Simulation summary

When ruthenium incorporated on the hafnium sublattice in m-HfO2 (charge -1, spin 1/2, about C1 symmetry, nucleus: O with 3 Hf at 2.08 to 2.13 Å, 2.66 Å from the atom with the most spin) is calculated with HSE06, the isotropic ¹⁷O hyperfine coupling a is -25.5 MHz, the axial ¹⁷O hyperfine coupling b (A∥ = a + 2b) is -6.75 MHz, the quadrupole coupling eQVzz/h of ¹⁷O is 1.49 MHz, the field-gradient asymmetry η is 0.47, the net spin on the atom (in its Voronoi cell) is 0.044 electrons and the net s spin on the atom (in its PAW sphere) is 0.003 electrons.

We ran HSE06 on the zirconium titanium telluride ZrTiTe4 (P2/m, monoclinic) (r2SCAN structure, axes b < c < a) (remark: without dispersion, so weakly bound layers or chains may lie too far apart) and found that its product ρλ of resistivity and mean free path (constant mean free path, from the conductivity's mean over directions) is 78.9 ×10⁻¹⁶ Ω m².

When one Cr atom on free-standing graphene with a six-atom hole (one ring) whose 6 rim atoms each carry one F is calculated with HSE06+rVV10 on r²SCAN+rVV10 geometries (remark: not checked against measurements; a trap on the path costs more to leave), the barrier to pass through the sheet from where it lands is 0.70 eV.

We ran RPBE//rev-vdW-DF2 on the (102) surface of Rh2Si (Pnma) (outer planes as cut: Si/Si2/Si/Rh at depths of 0.0/0.2/0.4/0.6 Å, axes: 5.5 × 3.9 × 7.4 Å) (remark: not checked against measurements) and found that its work function is 4.5 eV.

We ran HISS on interstitial hydrogen near the interface between GeO2 and Ge(001) (0.8 Å into the amorphous GeO2 from interface 1, bonded to 1 O at charge +1, bonded to 1 O at charge -1) (remark: one site in one model; shallow levels aren't counted; includes a wider rearrangement of the stack; the H stays a proton, with its electrons on the stack's own atoms) and found that its stable charge with the Fermi level at the VBM of Ge is 1 e and its stable charge with the Fermi level at the CBM of Ge is -1 e.

We ran r²SCAN-D4//ωB97X-D3(BJ) on the complex between the products Rh(CH2CHCH2)2I and CH3CHCH2 of the gas-phase Rh(CH2CHCH2)3 + HI protolysis (singlet) (remark: not checked against measurements) and found that its enthalpy at 298 K relative to the separated reactants is -126.6 kJ/mol.

We ran harmonic transition-state theory on r²SCAN+rVV10//rev-vdW-DF2 on the splitting of an adsorbed O2 molecule into 2 O adatoms on O-precovered Ru(0001), initial O coverage 11.8 nm⁻² (1.02 nm² cell) (remark: the same calculation in rev-vdW-DF2 missed its lab check on clean surfaces' barriers) and found that its log10 of the forward rate constant in s⁻¹ (200 °C) is 10.6, its log10 of the forward rate constant in s⁻¹ (300 °C) is 11.0, its log10 of the forward rate constant in s⁻¹ (400 °C) is 11.3 and its log10 of the backward rate constant in s⁻¹ (300 °C, per site at unit coverages) is -13.5.

When a Hf atom (bonded to 6 O at 2.02 to 2.64 Å and 1 N at 2.23 Å; 2.5 Å into the monoclinic HfO2(001) from the electrode's outer plane) in a stack of monoclinic HfO2(001) between TaN(001) electrodes is calculated with r²SCAN ΔSCF (remark: atoms' shifts narrowly missed their lab check; one small model of the interface; the stack has a lower, rebuilt form; a final state screened by an electron from the metal, up to 1 eV under the poorly screened one; the oxide's binding energies are probably too high), the difference of the Hf 4f binding energy from that of gaseous HfF4 (the solid's counted from the Fermi level, and the gas's from the vacuum level) is -8.02 eV.

When the reaction [C6H6N]* + Mo(MeCp)(CO)2(NO) → [C6H6N]Mo(MeCp)(CO)(NO)* + CO (Mo(MeCp)(CO)2(NO) = dicarbonyl(methylcyclopentadienyl)(nitrosyl)molybdenum) at a full inhibitor layer of aniline (bound by aniline + OH* → C6H6N* + H2O; 4.5 per nm²) on amorphous Al2O3 with 7.2 OH per nm² (1.11 nm² cell, gas at 10 Pa) is calculated with transition-state theory on ωB97M-V//r²SCAN+rVV10 (remark: not checked against measurements; from a constrained structure, not a true saddle; one patch of a glass that a learned potential made; the slab has a lower form; with estimated vibrations), the Arrhenius activation energy of the reaction from the adsorbed state (250 °C) is 4.44 eV, the log10 of the rate constant of the reaction from the adsorbed state in s⁻¹ (250 °C) is -31.4 and the log10 of the reaction probability per collision (250 °C) is -43.9.

We ran RPBE//r²SCAN+rVV10 on the removal of one surface atom as H2O(g) on rearranged form of fluorinated β-Ga2O3(010), with terminal F and bridging F, after adsorbing 1.5 HF per nm² (1.37 nm² cell) (remark: not checked against measurements; a rebuilt layer, which a real surface needn't reach; an upper bound) and found that its removal energy (at the easiest site found, with any ligands taken from the surface) is 0.96 eV.

When a free pair of neutral aluminum and rubidium atoms (lowest electronic state found, relative to the separate atoms) is calculated with scalar-relativistic PBE0 (remark: not checked against measurements), the interaction energy (1.1 Å apart) is 73.51 eV, the interaction energy (1.2 Å apart) is 51.44 eV, the interaction energy (1.3 Å apart) is 35.89 eV, the interaction energy (1.4 Å apart) is 25.10 eV, the interaction energy (1.5 Å apart) is 17.68 eV and the interaction energy (1.6 Å apart) is 12.57 eV.

When a hydrogen interstitial complexed with a hydrogen interstitial in rutile (TiO2) (charge +1, spin 1/2, about C1 symmetry, nucleus: O with 3 Ti at 1.87 to 2.03 Å, 2.03 Å from the atom with the most spin) is calculated with HSE06 (remark: this charge is never the stable one), the principal ¹⁷O hyperfine value (smallest in size) is 0.45 MHz, the principal ¹⁷O hyperfine value (middle in size) is 7.98 MHz, the principal ¹⁷O hyperfine value (largest in size) is 9.91 MHz and the core-polarization part of the isotropic ¹⁷O hyperfine coupling is -1.18 MHz.

When the reaction C4H12NSi* + H2O → C4H13NOSi + H* at a full inhibitor layer of bis(dimethylamino)dimethylsilane (bound by SiMe2(NMe2)2 + H* → SiC4H12N* + C2H7N; 2.3 per nm²) on hydroxylated m-ZrO2(-111) with 4.5 bridging OH/nm² (1.33 nm² cell) is calculated with r²SCAN+rVV10, the length of the new H-O bond in the product is 0.96 Å.

When the initial uptake of tetrakis(dimethylamido)hafnium after the inhibitor acetylacetone (enol) (100 Pa; a full layer wherever it stays) on W(110) (clean) vs. a-HfO2 (6.7 OH nm⁻²) (precursor at 10 Pa) is calculated with transition-state theory on rev-vdW-DF2//r²SCAN+rVV10 (no better than guessing on published processes) (remark: this method missed its lab check on sticking probabilities; first steps on ideal surfaces, not a film's selectivity; one patch of a glass that a learned potential made; the limits are for a further step that takes 1 s or no time; this approach missed its lab check on selectivity; uptake on HfO2 may be too low; uptake on W(110) may be too high), the lower limit of log10 of the uptake rate on W(110) over that on HfO2 (150 °C) is -6.1, the lower limit of log10 of the uptake rate on W(110) over that on HfO2 (250 °C) is -5.0, the upper limit of log10 of the uptake rate on W(110) over that on HfO2 (150 °C) is 0.0 and the upper limit of log10 of the uptake rate on W(110) over that on HfO2 (250 °C) is 2.7.

When CsCl-type NiAl(110) with one adsorbed Cl atom per cell (93 Å² surface cell) is calculated with r2SCAN (remark: not checked against measurements), the fraction of reflected electrons that keep their in-plane wavevector is 0.76 and the fraction of electrons reflected into another band is 0.08.

When cyclo[CH2CH2CH2CH2CH2CH]* to cyclo[CH2CH2CH2CH2CHCH]* + H* over Ru/Si-terminated CsCl-type RuSi(110) is calculated with harmonic transition-state theory on RPBE//rev-vdW-DF2, the log10 of the forward rate constant in s⁻¹ (200 °C) is 4.5, the log10 of the forward rate constant in s⁻¹ (300 °C) is 6.2, the log10 of the forward rate constant in s⁻¹ (400 °C) is 7.3 and the log10 of the backward rate constant in s⁻¹ (300 °C, per site at unit coverages) is 5.7.

When N on O's site in amorphous In-Zn oxide (In:Zn = 1:5) (at an O site originally bonded to Zn at 1.94 Å, Zn at 1.96 Å, Zn at 1.96 Å, Zn at 2.03 Å) is calculated with HSE06 (remark: a learned potential made the glass; not checked against measurements, and a related check on crystals missed; one site in one model), the reaction energy of filling the O vacancy (negative if favourable) (from ½N2, charge 0 when empty and -1 when filled, Fermi level at the conduction band minimum) is 0.55 eV and the reaction energy of filling the O vacancy (negative if favourable) (from ½N2, charge +2 when empty and -1 when filled, Fermi level at the conduction band minimum) is 0.23 eV.

We ran optB88-vdW//rev-vdW-DF2 on Me-amd* + CH3CH2OH* → HMe-amd* + CH3CH2O* on the Cu(111) surface (HMe-amd: N,N'-dimethylacetamidine, Me-amd: N,N'-dimethylacetamidinate) (remark: not checked against measurements) and found that its reaction energy (each species adsorbed separately) is -0.12 eV.

We ran LDA on AlN (wurtzite), Mg content 16.7% and Hf content 16.7% of cation sites ((0001) film at -2% biaxial strain, one quasi-random Al32Mg8Hf8N48 cell) (remark: the same calculation in r2SCAN+rVV10 missed its lab check) and found that its electromechanical coupling kt² is 11.9 %.

We ran rev-vdW-DF2 on a Cp adlayer on Si-terminated CoSi2(111) (1.12 nm² cell) (remark: not checked against measurements; lies above a mixture of thinner and denser layers in rev-vdW-DF2; the thin slab's top layer has slid) and found that its mean formation energy per adsorbate (4.5 per nm², against CH4(g) and H2(g)) is 5.93 eV.

We ran r2SCAN on H_O in low-density a-InGaZnO4 (5.24 g/cm³) (charge 0, with H bonded to Ga at 1.64 Å, Zn at 1.95 Å, and 2.58 Å from the nearest O) (remark: a learned potential made the glass) and found that its Bader charge of H is -0.47 e.

When rutile TiO2 with 1 Ti replaced by Ga and 1 interstitial hydrogen in a supercell of 16 formula units (lowest arrangement found, stress-free, space group P1, the ideal rutile cell's axes a ≤ b) is calculated with r²SCAN+rVV10 (remark: this method missed its lab check; the rutile cell can't hold a distortion that may lower it; the cell is polar, so this may be a frozen ferroelectric's response; undoped rutile TiO2 comes out much too soft), the soft-mode frequency along a is 80 cm-1, the soft-mode frequency along b is 72 cm-1, the soft-mode frequency along c is 69 cm-1, the soft-mode share of the ionic permittivity along a is 0.12, the soft-mode share of the ionic permittivity along b is 0.17 and the soft-mode share of the ionic permittivity along c is 0.19.

We ran r²SCAN with HSE06 band edges on interstitial N in MgO (Fm-3m) (in the growth that favours it most, with chemical potentials relative to the elements of -1.03 eV for N) (remark: a lower state may be missing; not converged with the cell's size; not checked against measurements) and found that its formation energy with Fermi level at valence band top (charge +2) is 4.79 eV.

We ran PBE0-D3(BJ) on gaseous Sn(OSiMe3)4 and found that its dipole moment is 0.37 D, its HOMO energy is -7.92 eV, its computed HOMO-LUMO gap is 6.70 eV, its zero-point energy is 1210.6 kJ/mol, its standard entropy at 298 K is 944 J/(mol K) and its harmonic wavenumber of the strongest infrared band is 926 cm-1.

We ran r²SCAN-D4/SMD//B3LYP-D4 with no outer waters and a literature proton hydration energy on the aqueous half-reaction [Ce(H2PO4)(H2O)8]³⁺ + e⁻ ⇌ [Ce(H2PO4)(H2O)7]²⁺ + H2O (ligand, in any protonation state: phosphate) (remark: the same calculation in ωB97M-V/SMD missed its lab check; the method's mean absolute error on like measurements is 0.26 V; Ce's f orbital was held fixed, which can move it by several kJ/mol) and found that its standard reduction potential vs SHE is 1.36 V.

When the gas-phase reaction GaMe(OH)2 → GaMe(OH) + OH is calculated with a collision-limit estimate on PBE0-D3(BJ) (remark: not checked against measurements), the log10 of an upper bound on the high-pressure rate constant in s⁻¹ (200 °C) is -28.3, the log10 of an upper bound on the high-pressure rate constant in s⁻¹ (300 °C) is -20.2 and the log10 of an upper bound on the high-pressure rate constant in s⁻¹ (400 °C) is -14.5.

When tin incorporated on the zinc sublattice in zinc oxide ZnO (charge +2, no free-carrier scattering, 1e20 defects/cm³) is calculated with r²SCAN + T-matrix and Boltzmann transport (remark: this method missed its lab check on dopants that give free carriers; the defect's scattering is probably a little low; the change in the bonds probably reaches beyond the atoms calculated; the longest shear waves are probably too slow), the mean phonon-defect scattering rate (0.5 THz) is 0.065 ns⁻¹ and the mean phonon-defect scattering rate (1 THz) is 0.93 ns⁻¹.

When a regular Si-Si bond near the interface of SiO2 on relaxed Si0.25Ge0.75(001) (0.7 Å into the Si0.25Ge0.75 from interface 2, total charge 0, reaction: Si-Si + H2 → Si-H + H-Si) is calculated with HISS (remark: one path at one site in one model; a route with other bond changes is lower; not checked against measurements), the energy of the transition state relative to the neutral site alone and H2 in the gas is 3.24 eV.

We ran LAK on r²SCAN geometries on an O atom (bonded to 2 Ga and 2 Zn; 3.64 Å from the defect) at an O vacancy (charge +2; the missing O was bonded to 2 Ga and 2 Zn; nearest metals Ga at 2.2 Å, Ga at 2.4 Å, Zn at 2.5 Å, Zn at 2.7 Å and Ga at 3.0 Å) in non-crystalline Ga-Zn oxide of metal composition Ga:Zn = 5:1 (remark: such values missed their lab check; a learned potential made the glass; includes a lasting rearrangement of the glass) and found that its quadrupole coupling C_Q of ¹⁷O is 3.46 MHz.

When dissociation of adsorbed AlFI3 into adsorbed AlFI2 and an adsorbed I atom on Al-terminated γ-TiAl(110) is calculated with rev-vdW-DF2 (remark: this method missed its lab check), the activation barrier from the adsorbed reactant is 0.47 eV.

When the fragmentation of gaseous CrO3⁺ to CrO2⁺ and a neutral O atom is calculated with ωB97M-V//ωB97X-D3(BJ) (remark: not checked against measurements; unsure, as CCSD(T) disagrees; the double hybrid and the other functionals disagree), the dissociation energy at 0 K is 2.34 eV.

When an O atom (bonded to 2 In and 1 Ga; 1.71 Å from the defect) at interstitial H (charge +1; as a hydroxyl; nearest metals Zn at 2.3 Å, Zn at 2.6 Å, In at 2.6 Å, In at 2.6 Å and Ga at 2.8 Å) in amorphous indium gallium zinc oxide with an atomic ratio of In:Ga:Zn = 5:1:3 is calculated with r2SCAN (remark: not checked against measurements; a learned potential made the glass; without the cell's charged background, about 0.2 eV higher per unit of positive charge; with the core hole its sign may differ), the initial-state O 1s binding-energy shift (relative to its element's mean in the defect-free film) is 0.04 eV and the initial-state O 1s binding-energy shift (relative to the same atom without the defect) is 0.20 eV.